KNb(PO4)2 (C2/c) by DFT-r2SCAN -> average on-site force constant of K 51 N/m, average on-site force constant of Nb 544 N/m, average on-site force constant of P 974 N/m, average on-site force constant of O 344 N/m
Sr3Be2O5 (P21/c) by DFT-r2SCAN -> average on-site force constant of Sr 130 N/m, average on-site force constant of Be 316 N/m, average on-site force constant of O 197 N/m
ZnMnIrO6 (P-31c) by r2SCAN+U -> average on-site force constant of Zn 92 N/m, average on-site force constant of Mn 417 N/m, average on-site force constant of Ir 728 N/m, average on-site force constant of O 238 N/m
Ga-1212 Sr2EuCu2GaO7 by DFT-r2SCAN -> average on-site force constant of Sr 111 N/m, average on-site force constant of Eu 189 N/m, average on-site force constant of Cu 226 N/m, average on-site force constant of Ga 355 N/m, average on-site force constant of O 159 N/m
MnFeSiO4 (Pnma) by r2SCAN+U -> average on-site force constant of Mn 149 N/m, average on-site force constant of Fe 143 N/m, average on-site force constant of Si 708 N/m, average on-site force constant of O 267 N/m
ZrCoGa (P-62m) by DFT-r2SCAN -> average on-site force constant of Zr 154 N/m, average on-site force constant of Co 128 N/m, average on-site force constant of Ga 131 N/m
X1-erbium monosilicate by DFT-r2SCAN -> average on-site force constant of Er 247 N/m, average on-site force constant of Si 743 N/m, average on-site force constant of O 272 N/m
SnO(SO4) (C2/c) by DFT-r2SCAN -> average on-site force constant of Sn 434 N/m, average on-site force constant of S 1226 N/m, average on-site force constant of O 350 N/m
Tb7MnI12 (R-3) by r2SCAN+rVV10 -> average on-site force constant of Tb 107 N/m, average on-site force constant of Mn 138 N/m, average on-site force constant of I 54 N/m
CuMoF6 (P-1) by r2SCAN+U -> average on-site force constant of Cu 211 N/m, average on-site force constant of Mo 569 N/m, average on-site force constant of F 136 N/m
ZnCo(PO4)(OH) (P-1) by r2SCAN+U -> average on-site force constant of Zn 191 N/m, average on-site force constant of Co 190 N/m, average on-site force constant of H 270 N/m, average on-site force constant of P 997 N/m, average on-site force constant of O 356 N/m
Rb2Co3S4 (Ibam) by DFT-r2SCAN -> average on-site force constant of Rb 29 N/m, average on-site force constant of Co 128 N/m, average on-site force constant of S 117 N/m
zinc hydroxyphosphate (P-1) by DFT-r2SCAN -> average on-site force constant of Zn 163 N/m, average on-site force constant of H 274 N/m, average on-site force constant of P 992 N/m, average on-site force constant of O 352 N/m
Tl2SiS3 (P-1) by r2SCAN+rVV10 -> average on-site force constant of Tl 28 N/m, average on-site force constant of Si 301 N/m, average on-site force constant of S 134 N/m
Li2VO2(PO4) (Pna21) by DFT-r2SCAN -> average on-site force constant of Li 49 N/m, average on-site force constant of V 683 N/m, average on-site force constant of P 998 N/m, average on-site force constant of O 325 N/m
InAsS3 (Pnma) by r2SCAN+rVV10 -> average on-site force constant of In 139 N/m, average on-site force constant of As 127 N/m, average on-site force constant of S 114 N/m
CaYRh2Zn (Imm2) by DFT-r2SCAN -> average on-site force constant of Ca 83 N/m, average on-site force constant of Y 80 N/m, average on-site force constant of Rh 86 N/m, average on-site force constant of Zn 99 N/m
BiGa2S4 (P4/nnc) by DFT-r2SCAN -> average on-site force constant of Bi 92 N/m, average on-site force constant of Ga 185 N/m, average on-site force constant of S 134 N/m
La3BeCrS7 (P63) by DFT-r2SCAN -> average on-site force constant of La 116 N/m, average on-site force constant of Be 117 N/m, average on-site force constant of Cr 173 N/m, average on-site force constant of S 111 N/m
RbY3F10 (Fm-3m) by DFT-r2SCAN -> average on-site force constant of Rb 44 N/m, average on-site force constant of Y 270 N/m, average on-site force constant of F 102 N/m
zinc hexafluorostannate (R-3) by DFT-r2SCAN -> average on-site force constant of Zn 174 N/m, average on-site force constant of Sn 560 N/m, average on-site force constant of F 138 N/m
hafnium germanate (I41/a) by DFT-r2SCAN -> average on-site force constant of Hf 358 N/m, average on-site force constant of Ge 522 N/m, average on-site force constant of O 277 N/m
zinc pyroarsenate (C2/c) by DFT-r2SCAN -> average on-site force constant of Zn 158 N/m, average on-site force constant of As 769 N/m, average on-site force constant of O 278 N/m
palladium sulfate (P42/m) by DFT-r2SCAN -> average on-site force constant of Pd 331 N/m, average on-site force constant of S 1120 N/m, average on-site force constant of O 374 N/m
AgIrF5 (C2/c) by DFT-r2SCAN -> average on-site force constant of Ag 53 N/m, average on-site force constant of Ir 765 N/m, average on-site force constant of F 153 N/m
IrSn4 (P3121) by DFT-r2SCAN -> average on-site force constant of Ir 168 N/m, average on-site force constant of Sn 108 N/m
magnesium dimolybdate (P21/c) by DFT-r2SCAN -> average on-site force constant of Mg 155 N/m, average on-site force constant of Mo 976 N/m, average on-site force constant of O 284 N/m
delafossite copper indium oxide by DFT-r2SCAN -> average on-site force constant of Cu 174 N/m, average on-site force constant of In 262 N/m, average on-site force constant of O 215 N/m
TiAuAl (F-43m) by DFT-r2SCAN -> average on-site force constant of Ti 168 N/m, average on-site force constant of Au 182 N/m, average on-site force constant of Al 121 N/m
Zr9Mo4O3 (P63/mmc) by DFT-r2SCAN -> average on-site force constant of Zr 169 N/m, average on-site force constant of Mo 188 N/m, average on-site force constant of O 149 N/m
HoScS3 (Pnma) by DFT-r2SCAN -> average on-site force constant of Ho 115 N/m, average on-site force constant of Sc 148 N/m, average on-site force constant of S 117 N/m
Ca3Ta2O8 (I41/a) by DFT-r2SCAN -> average on-site force constant of Ca 146 N/m, average on-site force constant of Ta 539 N/m, average on-site force constant of O 215 N/m